TiSi2 (#153), silver atom occupying a titanium lattice site (Ag_Ti), on 1 of 9 sublattice sites by r²SCAN+SOC (remark: doubtful: it includes the strain energy of another functional's geometry) -> substitution energy 3.36 eV